4H-SiC, Cl on the C site (ClC), 4H polytype, charge 0, spin 1/2, on the hexagonal site of C, about Cs symmetry, nucleus: Cl with 3 Si at 2.20 to 2.51 Å, part of the defect, 2.51 Å from the atom with the most spin
functional: HSE06
remark: the isotropic part lacks core polarization; in a test radical the isotropic part was over 25% off the all-electron value
³⁵Cl isotropic hyperfine coupling constant: 42.3 MHz
anisotropic HFCC b for ³⁵Cl (A∥ = a_iso + 2b): 2.23 MHz

α-Al2O3 in R-3c, Cl on O's site next to a vacancy of Al, charge -1, spin 1/2, about C1 symmetry, nucleus: Cl with 3 Al at 2.18 to 2.37 Å, part of the defect, 2.63 Å from the atom with the most spin
functional: PBEsol on HSE06 geometries
remark: the isotropic part lacks core polarization; in a test radical the isotropic part was over 25% off the all-electron value
³⁵Cl isotropic hyperfine coupling constant: 59.8 MHz
anisotropic HFCC b for ³⁵Cl (A∥ = a_iso + 2b): 18.1 MHz